DFT results

triclinic CaK2O7V2 (P-1) / r²SCAN / zz component of the Ca electric-field-gradient tensor in its principal axis system -1.97 ×10²¹ V/m² / ηQ(Ca) 0.26 / Ca quadrupolar coupling constant CQ (absolute value) 1.95 MHz / highest ν_NQR(Ca) 0.414 MHz